Calculated properties

crystal, symmetry, functional, remark, total magnetic moment per atom [μB/atom], experiment
Sc3ZrC3N, "Pm-3m, No. 221", r2SCAN meta-GGA, -, 0.0, -
Fe2O3, Cmc21, r²SCAN+U, -, 0.0, Fe2O3 (γ): saturation moment per atom 0.48 μB (0 K)
Zr2NbAl, "Cmcm, No. 63", r2SCAN meta-GGA, -, 0.0, -
MgCoCrS4, "Imma, No. 74", r2SCAN meta-GGA, -, 0.0, -
Rb2Li2Mg3H3F7, "I4mm, No. 107", r²SCAN+rVV10, -, 0.0, -
Th2Bi3Te, "P4mm, No. 99", r²SCAN+rVV10, -, 0.0, -
MgZnWO4F2, "P2/c, No. 13", r²SCANh, -, 0.0, -
Y2AsTe, "R-3m, No. 166", r²SCAN+rVV10, -, 0.0, -
Cu3Au2, "I4/mmm, No. 139", r²SCAN+rVV10, -, 0.0, -
ScRuGe, "P-62m, No. 189", r2SCAN meta-GGA, -, 0.0, -
Ti3AlN, "Pm-3m, No. 221", r2SCAN meta-GGA, -, 0.0, -
NaBiCl4, "P2/c, No. 13", r²SCAN+rVV10, -, 0.0, -
Bi2TeS2, "R-3m, No. 166", r²SCAN+rVV10, -, 0.0, -
RhVO4, C2/m, r²SCAN+U, -, 0.0, -
ordered Mg0.8Cd0.2S, "P3m1, No. 156", r2SCAN meta-GGA, -, 0.0, -
AgHg2GaTe4, "Pc, No. 7", r²SCAN+rVV10, -, 0.0, -
MgO2, "Pnnm, No. 58", r2SCAN meta-GGA, -, 0.0, -
Tb2MgNi6Al8Si, "Cmmm, No. 65", DFT (PBEsol), 4f moments left out, 0.0, -
NaLaSn2(P2S6)2, "P1, No. 1", SCAN, -, 0.0, -
ScRu3C, "Pm-3m, No. 221", r2SCAN meta-GGA, -, 0.0, -
Ti3Si, "P63/mmc, No. 194", r2SCAN meta-GGA, -, 0.0, -
ordered AlTe0.5Se0.5, "R3m, No. 160", r²SCAN+rVV10, -, 0.0, -
IrBe, "Pm-3m, No. 221", r2SCAN meta-GGA, -, 0.0, -
Cs2Te3, "Immm, No. 71", HSE06 hybrid DFT, -, 0.0, -
Li10Pd2Au3, P6/mmm, r2SCAN meta-GGA, -, 0.0, -
K2AgAu2, "Immm, No. 71", r²SCAN+rVV10, -, 0.0, -
CaHf3Pt3CuSn3Sb, "R3m, No. 160", r2SCAN meta-GGA, -, 0.0, -
wurtzite ZnSe, -, r²SCAN+rVV10, -, 0.0, -
AlGe2Si2As, Imm2, r²SCAN+rVV10, -, 0.0, -
AgO2, "P-3m1, No. 164", r²SCAN+rVV10, -, 0.0, -
Nb5As4Se, "P-6m2, No. 187", DFT (PBEsol), -, 0.0, -
PtSbAs, Pca21, r²SCANh, -, 0.0, -